DFT results

PBEsol on HSE06 geometries gives a germanium dopant on a nitrogen site in wurtzite GaN (charge +2, spin 3/2, about C3v symmetry, nucleus: Ga with 4 N at 1.95 to 1.96 Å, 3.31 Å from the atom with the most spin) (remark: the isotropic part lacks core polarization) an isotropic hf interaction constant a of ⁶⁹Ga of -4.02 MHz and a dipolar hyperfine coupling T(⁶⁹Ga) (A∥ = A_iso + 2T) of 0.01 MHz.